Calculated properties

Hg4InGa7O16 (space group Pmc21) by derived from HSE06 and from an estimate of the branch point (r²SCAN+rVV10) → shifted height of the branch point above the conduction-band bottom 0.06 eV